Computed values

r2SCAN meta-GGA predicts that P incorporated on the O sublattice (P_{O}) in quartz (SiO2) [P3221, #154] (remark: this charge state isn't settled) has a Bader charge of the P atom (defect charge +4) of 1.57 e.